{"formula": "arsenic vacancy (V_As) close to the interface of indium-terminated InAs(001) with Al₂O₃", "case": "5.1 Å into the InAs from interface 1, the upper cation-terminated (001) face of InAs against Al2O3, at a site bonded to 4 In, Fermi level at the VBM of InAs, against grey As", "xc": "r2SCAN meta-GGA", "remark": "one site in one model; not checked against measurements", "formation energy of the defect with charge q = +1 [eV]": 2.46, "formation energy of the defect with charge q = 0 [eV]": 2.96, "formation energy of the defect with charge q = -1 [eV]": 3.25, "formation energy of the defect with charge q = -2 [eV]": 4.11}
{"formula": "amorphous ternary oxide containing indium and zinc in a mole ratio of 1 to 3", "case": "O atom (neighbours Zn at 1.90 Å (which has 4 O), Zn at 1.94 Å (4 O), Zn at 1.98 Å (4 O), Zn at 2.25 Å (5 O); 2.56 Å from the defect) at interstitial H (charge -1; as H on metal; nearest metals In at 1.8 Å, Zn at 2.5 Å, Zn at 2.6 Å, Zn at 2.7 Å and Zn at 3.2 Å)", "xc": "HSE06 ΔSCF on r2SCAN geometries", "remark": "not checked against measurements; a learned potential made the glass; usually not the lowest form at this charge; without the cell's charged background, about 0.2 eV higher per unit of positive charge", "oxygen 1s core-level binding energy minus its mean value in the film without defects [eV]": -0.74}
{"formula": "M-phase (P21/c) HfO₂ (1̄11) film with 6 layers of metal ions and vacuum on both sides", "case": "Hf-site La doping in the second metal layer, 2 La and 1 vacant O site per 44 Å² of film, uncapped", "xc": "PBEsol on r2SCAN+rVV10 geometries", "remark": "not checked against measurements; includes a move of the O vacancy to the surface", "energy to incorporate lanthanum from hexagonal La₂O₃ while expelling monoclinic HfO₂ [eV per La]": 0.661, "change in vacuum-level offset upon doping (face nearer the dopants minus far face) [eV]": -0.02}
{"formula": "α-cristobalite SiO₂(101) with 4.9 NH₂ per nm²", "case": "etch step (*O)3Si(NH2) + H2O(g) → (*O)2Si(NH2)(OH) + *OH (H2O breaking the Si-O back bond), 1.63 nm² slab model", "xc": "HSE06-D3(BJ)//r2SCAN+rVV10", "remark": "not checked against measurements; the surface is metastable, as it has a lower form", "E_ads of the reactant (negative if bound) [eV]": -0.48, "energy of the product state with respect to the non-interacting reactants [eV]": -0.02}